In1 K1 Se2 (space group I4/mcm, #140) was studied in r2SCAN, where its theoretical density equals 4.49 g/cm3, its ΔE vs. competing phases equals -75 meV atom⁻¹ and its cohesive energy equals 3.19 eV atom⁻¹. Na2 Nb3 O6 (space group P6$_3$/mcm, #193) was studied in r2SCAN, where its theoretical density equals 5.30 g/cm3, its ΔE vs. competing phases equals 23 meV atom⁻¹, its cohesive energy equals 6.05 eV atom⁻¹ and its density of states at the Fermi energy equals 0.18 per eV per atom. Au1 Bi7 Cu8 P16 Se48 (space group C2, #5) was studied in HSE06+D3, where its theoretical density equals 5.65 g/cm3 and its ΔE vs. competing phases equals 12 meV atom⁻¹. Ir4 Rh1 (space group I4/m, #87) was studied in r2SCAN, where its theoretical density equals 20.54 g/cm3, its ΔE vs. competing phases equals 2 meV atom⁻¹, its cohesive energy equals 6.80 eV atom⁻¹ and its density of states at the Fermi energy equals 0.99 per eV per atom. Ni13 Pd2 Ta5 (space group I4/m, #87) was studied in r2SCAN, where its theoretical density equals 12.53 g/cm3, its ΔE vs. competing phases equals 20 meV atom⁻¹, its cohesive energy equals 5.76 eV atom⁻¹ and its density of states at the Fermi energy equals 0.37 per eV per atom. NbCuSi (space group Cmcm) was studied in r2SCAN, where its theoretical density equals 6.98 g/cm3, its ΔE vs. competing phases equals 375 meV atom⁻¹, its cohesive energy equals 5.15 eV atom⁻¹ and its density of states at the Fermi energy equals 0.43 per eV per atom. Within r2SCAN, La6TaN8 (space group Fm-3m) is found to have a theoretical density of 6.90 g/cm3, a ΔE vs. competing phases of 153 meV atom⁻¹, a cohesive energy of 6.03 eV atom⁻¹ and a density of states at the Fermi energy of 0.58 per eV per atom. Ag1 Ba2 O6 Ru1 (space group Pmc2$_1$, #26) was studied in r2SCAN, where its theoretical density equals 6.77 g/cm3, its cohesive energy equals 4.75 eV atom⁻¹ and its density of states at the Fermi energy equals 0.278 per eV per atom.